DFT results

[PET-OMat-S (machine-learned potential)] KGaTe2 [I-42d]: frequency of the lowest Γ-point optical mode (negative values denote imaginary frequencies) = 19.00 cm-1